Calculated properties

monoclinic SrSc4Si5O17 in #11 / r²SCAN shifted to the HSE06 gap / threshold energy for direct absorption of 1 per micrometer: 6.70 eV / calculated absorption edge offset above E_g: 0.22 eV / threshold energy for direct absorption of 10 per micrometer: 7.11 eV / coefficient of direct absorption for 589 nm light: 0.00 per μm / η_max of an ideal 0.5 μm thick solar cell (direct transitions only): 0.0 %
tetragonal Sr2NiTeO6 in #87 / r²SCAN+U shifted to the HSE06 gap / threshold energy for direct absorption of 1 per micrometer: 4.39 eV / calculated absorption edge offset above E_g: 0.60 eV / threshold energy for direct absorption of 10 per micrometer: 4.79 eV / coefficient of direct absorption for 589 nm light: 0.00 per μm / η_max of an ideal 0.5 μm thick solar cell (direct transitions only): 0.0 %
orthorhombic K2MgCl3F in #71 / r²SCAN shifted to the HSE06 gap / threshold energy for direct absorption of 1 per micrometer: 6.97 eV / calculated absorption edge offset above E_g: 0.32 eV / threshold energy for direct absorption of 10 per micrometer: 7.63 eV / coefficient of direct absorption for 589 nm light: 0.00 per μm / η_max of an ideal 0.5 μm thick solar cell (direct transitions only): 0.0 %
monoclinic K3AlO3 in #12 / r²SCAN shifted to the HSE06 gap / threshold energy for direct absorption of 1 per micrometer: 5.19 eV / calculated absorption edge offset above E_g: 0.59 eV / threshold energy for direct absorption of 10 per micrometer: 5.82 eV / coefficient of direct absorption for 589 nm light: 0.00 per μm / η_max of an ideal 0.5 μm thick solar cell (direct transitions only): 0.0 %